Compound	Symmetry	Case	Theory	Remark	Result
ordered Ga0.5Al0.5As0.5Sb0.5	Pmm2, no. 25	-	r2SCAN+D3(BJ)	-	transverse speed of sound in a polycrystal 2.864 km/s; elastic Debye temperature 321.6 K
rutile NiF2	P42/mnm	+3% biaxial strain in the (001) plane	CHGNet 0.3.0 (machine-learned potential)	-	lowest optical phonon at the zone centre (negative if imaginary) 68.66 cm⁻¹
Co2 Fe2 Mn1	Fmmm, no. 69	(001) in-plane biaxial strain of -1%	DFT (PBE)	-	magnetic moment 1.8 μB/atom
ordered Hf0.25Zr0.75O2	Pmm2, no. 25	(100) in-plane biaxial strain of +1%	DFT (PBEsol)	-	volume 11 Å³/atom
FeCuSi2	Pmn21	-	DFT (PBEsol)	-	formation energy -0.3 eV/atom
thallium hexafluoroarsenate	R-3, no. 148	-	DFT (PBEsol)	-	calculated smallest direct gap 4.555 eV
Ga2 Mn1 Nb1	P21, no. 4	in the MnNbSi2 lattice	DFT (PBEsol)	-	density of states within about 0.2 eV of the Fermi level 0.723 states/eV per atom; spin polarisation near the Fermi level 7.31 %; largest spin moment on one atom 1.589 μB
Al2 B3 In1 N6	P3m1, no. 156	-	DFT (PBE)	-	volume 9 Å³/atom
ordered Cd0.25Hg0.75S0.5Se0.5	P3m1, no. 156	-	Stillinger-Weber (force field)	without LO-TO splitting	highest zone-center phonon 344 cm-1
NbSiC2	P3m1	-	AM05	doubtful: it includes the strain energy of another functional's geometry	formation energy 0.0 eV/atom
ordered Sn0.2Si0.8C	P3m1, no. 156	uniaxial strain ∥ [1-100]: -2%	GFN1-xTB (tight binding)	-	volume 12 Å³/atom
ordered MoS0.25Se1.25Te0.5	Pm, no. 6	-	HSE06 hybrid DFT	-	calculated smallest direct gap 1.484 eV
Mo2Co	Fm-3m	-	SevenNet-l3i5 (machine-learned potential)	not the ground state	lowest optical phonon at the zone centre (negative if imaginary) 86.03 cm⁻¹
rhombohedral bismuth ferrite	-	-	optB86b-vdW	doubtful: it includes the strain energy of another functional's geometry	formation energy -1.4 eV/atom
Ba2H3NO6	P-62m	+1% uniaxial strain along [0001]	r2SCAN meta-GGA	-	hole mass (harmonic mean over directions) 1.422 m_e; energy relative to the unstrained cell 0.176 meV/atom; uniaxial stress, positive in tension 0.766 GPa
ordered In0.6Ga0.4P0.6As0.4	R3m, no. 160	-	SevenNet-0 (machine-learned potential)	-	lowest optical phonon at the zone centre (negative if imaginary) 38.14 cm⁻¹
Nb1 O4 V1	I-4m2, no. 119	spin polarisation off	DFT (PBEsol)	-	lattice constant a 3.900 Å; lattice constant c 8.545 Å; density 5.311 g/cm³; mean distance to the nearest neighbour 1.952 Å
Au2 In3 Pd1	Cmmm, no. 65	(100)-plane biaxial strain: -3%, cell clamped out of plane	DFT (PBE)	doubtful	density of states within about 0.4 eV of the Fermi level 0.358 states/eV per atom
orthorhombic silver sulfate	-	(100) in-plane biaxial strain of -3%	DFT (PBEsol)	-	electron effective mass 0.48 m_e
In2AlAs2Sb	Imm2	-2.4% biaxial strain in the (010) plane	DFT (PBEsol)	-	energy relative to the unstrained cell 11.41 meV/atom; mean in-plane stress, positive in tension -2.608 GPa
Hf1 O1 Te1	P3m1, no. 156	-	r2SCAN+rVV10	-	density of states within about 0.2 eV of the Fermi level 0.148 states/eV per atom
BeZnSe2	R3m	-	HSE06@PBE	-	calculated band gap 3.3 eV
titanium orthosilicate	P2, no. 3	(001) in-plane biaxial strain of +2.4%	DFT (PBE)	doubtful	electron effective mass 5.71 m_e
C6 Ta5 Ti1	C2/m, no. 12	(001) in-plane biaxial strain of -3%	r2SCAN meta-GGA	-	longest distance from Ti to its first shell of neighbours 2.177 Å; strain normal to the (001) plane 2.061 %